Calculated properties

[DFT-PBEsol] Zr4C3N (Pm-3m, No. 221): ΔH_f = -1.24 eV per atom
[AM05] LaIrGe (I41md, No. 109): ΔH_f = -0.80 eV per atom
[SCAN] SbNbS4 (P3m1, No. 156) (remark: doubtful: it includes the strain energy of another functional's geometry): ΔH_f = -0.56 eV per atom
[DFT-PBE] YSc2In2N5 (R-3m, No. 166) (remark: doubtful: it includes the strain energy of another functional's geometry): ΔH_f = -0.94 eV per atom
[DFT-PBEsol] ordered Sr0.5Ca0.5HfO3 (P4mm, No. 99): ΔH_f = -3.40 eV per atom
[PBE+D3(BJ)] SrCa2MgPb2 (Pmn21, No. 31) (remark: doubtful: it includes the strain energy of another functional's geometry): ΔH_f = -0.40 eV per atom
[MACE-MPA-0 (machine-learned potential)] Pt3Cd3Al2 (Pmm2, No. 25): ΔH_f = -0.37 eV per atom
[DFT (r2SCAN)] Ba2TiSnO6 (P4/mmm, No. 123): ΔH_f = -2.97 eV per atom